[rev-vdW-DF2] pristine Si(001)(2×1), band of the P-H stretch of PH2 bonded to Si (2 modes per cell) at the reacting site after the step PH3(g) → PH2* + H* (at the two atoms of one dimer (bare Si and bare C)), 2.4 nm² surface cell (remark: not checked against measurements; the product may have lower forms): infrared intensity (per cell, field normal to the surface) = 3.4 km/mol
[DFT-PBEsol] α-cristobalite SiO2(101) with a single-silanol density of 4.9 nm⁻², band of the symmetric Si-Cl stretch of Cl bonded to Si (one mode per cell) at the reacting site after the step O-SiMe3* + SiCl4 → O-SiCl3* + SiMe3Cl (earlier: SiMe3(NMe2) binds at O-H and loses NMe2 as HNMe2), 1.6 nm² surface cell (remark: not checked against measurements; the product may have lower forms; less sure, as it couples to atoms that were held; rough, from few k-points): infrared intensity (per cell, summed over both in-plane directions) = 1.4 km/mol
[DFT-PBEsol] NH2/NH-terminated β-Si3N4(0001) (6.0 NH2 nm⁻², 6.0 NH nm⁻²), band of the C-C stretch of CH2 bonded to C and Si (mixed with the rock of CH3 bonded to C; C-C stretch of CH3 bonded to C; the lower in wavenumber of 2 such; one mode per cell) at the reacting site after the step N-H* + Si(nPr)Cl3 → N-Si(nPr)Cl2* + HCl, 1.5 nm² surface cell (remark: not checked against measurements; the product may have lower forms): infrared intensity (per cell, field normal to the surface) = 1.9 km/mol